Q: What does r2SCAN meta-GGA give for Ti3Zn2O (P4132) (remark: the magnetic order is undecided)?
A: The net magnetization is 0.3 Bohr magnetons per atom.